diamond (C), Br_C, charge state +1 / r²SCAN / Br-C bond length (3 nearest C atoms): 1.85 Å / Br–C bond-stretching force constant (3 nearest C neighbours): 11.1 eV/Å² / d(Br–C) for the 4th nearest C atom: 1.96 Å / spring constant along the line from bromine to the 4th closest carbon atom: 5.9 eV/Å²